Simulation summary

## SnSi2(110) surface in I4/mmm, 9.4 Å film
PW91+SOC results
electron work function: 4.31 eV

## TiMoC(100) surface in I-4m2, 6.3 Å film
DFT-LDA results
electron work function: 4.26 eV

## NiSi in Pmmn, (001) surface, 4.7 Å film
DFT (PBE) results
electron work function: 4.49 eV
measured: NiSi (Pnma): work function 4.84 eV (approximate value)

## hexagonal close-packed La(10-10) surface, 15.9 Å film
revPBE+D3(BJ) results
remark: doubtful: the k-mesh, or the interpolation on it, may be too coarse
electron work function: 2.80 eV
measured: La (α, hexagonal, P63/mmc): work function 3.5 eV

## TaAsBr, sheet
DFT (PBEsol) results
remark: doubtful
electron work function: 3.94 eV

## delta-WN(11-20) surface, 4.3 Å film
DFT (PBEsol) results
electron work function: 4.48 eV
measured: WN (phase not stated): work function 5 eV (capacitor top electrode material)

## TiSi(010) surface in Cmmm, 12.6 Å film
DFT (PBE) results
electron work function: 3.58 eV

## RuCoSi2(001) surface in P2_1, 13.7 Å film
DFT (PBEsol) results
electron work function: 4.60 eV